MgInCl$_{3}$ (space group Pm-3m) by r2SCAN+rVV10 with independent particles and G0W0's gap, at 230 nm → Δn at 230 nm (for hν < direct E$_{g}$) 0.000, refractive index n at 230 nm (below the direct band gap) 2.33
AlSbO$_{3}$ (space group R-3) by r2SCAN+rVV10 with independent particles and G0W0's gap, at 230 nm → Δn at 230 nm (for hν < direct E$_{g}$) 0.226, refractive index n at 230 nm (below the direct band gap) 2.23
MgTeCl6 (space group P-31m) by r2SCAN+rVV10 with independent particles and G0W0's gap, at 230 nm → Δn at 230 nm (for hν < direct E$_{g}$) 0.546, refractive index n at 230 nm (below the direct band gap) 2.86
LiAlTiO4 (space group P4122) by r2SCAN with independent particles and G0W0's gap, at 230 nm → Δn at 230 nm (for hν < direct E$_{g}$) 0.028, refractive index n at 230 nm (below the direct band gap) 2.32
CaAs$_{2}$O$_{6}$ (space group P-31m) by r2SCAN with independent particles and G0W0's gap, at 230 nm → Δn at 230 nm (for hν < direct E$_{g}$) 0.073, refractive index n at 230 nm (below the direct band gap) 1.90